DFT results

hexagonal CrSnO2 (P6_3/mmc) was studied in r²SCAN+rVV10, where its volume equals 13 Å^3/atom.